DFT results

Crystal  System  Theory  Remark  Log10 of the rate constant of crossing the barrier in s⁻¹ (from the adsorbed state, 100 °C)  Log10 of the rate constant of crossing the barrier in s⁻¹ (from the adsorbed state, 200 °C)  Log10 of the rate constant of crossing the barrier in s⁻¹ (from the adsorbed state, 300 °C)  Log10 of the rate constant of crossing the barrier in s⁻¹ (from the adsorbed state, 400 °C)
α-cristobalite SiO2(101) with 4.9 single silanols per nm²  reaction In-O-H* + ZrCl4 → In-O-ZrCl3* + HCl (next cycle's ligand exchange; following O-H* + InMe3 → O-InMe2* + CH4 and then O-InMe2* + H2O → O-InMe(OH)* + CH4 and then O-InMe(OH)* + H2O → O-In(OH)2* + CH4; the grafted In is bonded to one O and one OH of the surface), 1.63 nm² cell  transition-state theory on r²SCAN+rVV10  this method missed its lab check on barriers; a lower path may exist; the products lie above the transition state; the starting surface has a lower form  -2.4  0.9  3.1  4.6